Computed values

1. BeCu2Br4 in I-42m: HSE06 calculated electronic band gap 3.56 eV
2. Mg2InN, (11-20) film, about 8 Å thick (on the ordered crystal's own axes), with Tl for the outermost In: HSE06 calculated electronic band gap 0.00 eV